Computed values

Zn₃Sr₂ in Cmce by r2SCAN → formation energy -0.20 eV per atom
Mn₄Sc₂Si₃C₃ in C2/c by r2SCAN → formation energy -0.38 eV per atom
InBeKI₄ in P2₁/m by r²SCAN+rVV10 → formation energy -0.91 eV per atom
half-Heusler SnAuY by r2SCAN → formation energy -0.96 eV per atom
Pt₃As₂ in C2/c by r2SCAN → formation energy -0.32 eV per atom
SnNi₂Gd₆ in Immm by r2SCAN → formation energy -0.38 eV per atom
V2Ir9Zn in P4/mmm by r2SCAN → formation energy -0.38 eV per atom
Y₂PrK₃Te₆ in C2/m by r²SCAN+rVV10 → formation energy -1.67 eV per atom